compound & case & theory & remark & result \\
\hline
a shorted capacitor of polar (Pca21) Hf0.5Zr0.5O2 (001) between O-ended RuO2(100) electrodes & 8 cation planes thick, ordered alloy, rutile RuO2 strained to fit the film, abrupt single-domain model, polarization counted from cubic fluorite, with 1 O added for each outermost cation at its top interface, polarized away from the top interface & RPBE on r2SCAN+rVV10 geometries & not checked against measurements; sensitive to spin & through-thickness electric field in the film (positive along P, negative against it) -9.4 MV/cm \\
gas-phase dissociative ionization e⁻ + BMe2(OPh) → BMe(OPh)⁺ + CH3 + 2 e⁻ & - & ωB97M-V//ωB97X-D3(BJ) & not checked against measurements & 0 K thermochemical limit for the reaction 10.09 eV \\